Calculated properties

Task: estimate the PBEsol result for Sn4C3Ge [P-4m2].
Answer: crystallographic density Dx 6.518 g/cm³, average nearest-neighbour interatomic distance 2.259 Å, a 3.713 Å, lattice parameter c 10.78 Å and average distance from the Sn site to its first coordination shell 2.217 Å